Simulation summary

| crystal | system | method | remark | reacting Mo-O distance at the transition state [Å] | reacting Mo-C distance at the transition state [Å] |
|---|---|---|---|---|---|
| amorphous Al2O3 with 7.2 OH/nm² | reaction Mo(CO)6 → Mo(CO)5* + CO at a full inhibitor layer of pyridine (bound by pyridine → pyridine*; 0.9 per nm²), surface cell area 1.11 nm² | r²SCAN+rVV10 | one patch of a glass that a learned potential made; the slab has a lower form | 2.68 | 2.68 |